DFT results

| formula | space group | functional | calculated minimum vertical gap between the valence and conduction bands [eV] |
|---|---|---|---|
| rhombohedral AuGeAs | No. 160 | HSE | 1.94 |